DFT results

Within ωB97M-V//ωB97X-D3(BJ), the gas-phase dissociative electron attachment e⁻ + hmds → (CH3)2SiNSi(CH3)3⁻ + CH3 (parent molecule: bis(trimethylsilyl)aminyl radical) (remark: not checked against measurements) is found to have a thermochemical threshold at 0 K of 1.19 eV.
Within ωB97M-V//ωB97X-D3(BJ), the reaction NbF5(NH3)(g) + e⁻ → NbF5⁺(g) + NH3(g) + 2e⁻ (remark: not checked against measurements) is found to have a thermochemical threshold at 0 K of 14.41 eV.
the gas-phase dissociative ionization e⁻ + SnOI2 → SnI2⁺ (rearranged) + O + 2 e⁻ was studied in CCSD(T)//ωB97X-D3(BJ) (remark: not checked against measurements), where its thermochemical threshold at 0 K equals 11.43 eV.
the gas-phase dissociative ionization e⁻ + ZnCpCl → ZnCp⁺ + Cl + 2 e⁻ was studied in r2SCAN-D4//ωB97X-D3(BJ) (remark: not checked against measurements), where its thermochemical threshold at 0 K equals 12.07 eV.
the gas-phase dissociative ionization e⁻ + SiH3(SMe) → SiH2(SMe)⁺ + H + 2 e⁻ was studied in CCSD(T)//ωB97X-D3(BJ) (remark: not checked against measurements), where its thermochemical threshold at 0 K equals 10.75 eV.
Within r2SCAN-D4//ωB97X-D3(BJ), the gas-phase ion-pair formation e⁻ + Ir(Me-amd)(C2H4) → Ir(Me-amd)⁻ (rearranged) + C2H4⁺ + e⁻ (Me-amd: N,N'-dimethylacetamidinato) (remark: not checked against measurements; includes a large, rough spin-orbit shift) is found to have a thermochemical threshold at 0 K of 12.03 eV.
ion-pair production in the gas phase (e + Rh(CO)(PH3) → PH3⁺ + Rh(CO)⁻ + e) was studied in PBE0-D3(BJ)//ωB97X-D3(BJ) (remark: not checked against measurements), where its thermochemical threshold at 0 K equals 10.01 eV.
Within r2SCAN-D4//ωB97X-D3(BJ), the gas-phase ion-pair formation e⁻ + SiH3(vinyl) → SiH3⁻ + C2H3⁺ + e⁻ (remark: not checked against measurements) is found to have a thermochemical threshold at 0 K of 11.24 eV.
the gas-phase dissociative ionization e⁻ + MoF3Cl3 → MoF3Cl2⁺ + Cl + 2 e⁻ was studied in r2SCAN-D4//ωB97X-D3(BJ) (remark: not checked against measurements), where its thermochemical threshold at 0 K equals 11.29 eV.
the reaction C2HF3(g) + e⁻ → C2F3⁻(g) + H(g) (parent molecule: trifluoroethylene) was studied in ωB97M-V//ωB97X-D3(BJ) (remark: not checked against measurements), where its thermochemical threshold at 0 K equals 2.62 eV.
the gas-phase dissociative ionization e⁻ + SiF2(NEtMe) → SiF2 + NEtMe⁺ (rearranged) + 2 e⁻ was studied in PBE0-D3(BJ)//ωB97X-D3(BJ) (remark: not checked against measurements), where its thermochemical threshold at 0 K equals 7.37 eV.
the gas-phase reaction e + RuF2(CO)2 → CO⁺ + RuF2(CO) + 2e was studied in r2SCAN-D4//ωB97X-D3(BJ) (remark: not checked against measurements; a ground state's spin is unsure), where its thermochemical threshold at 0 K equals 15.48 eV.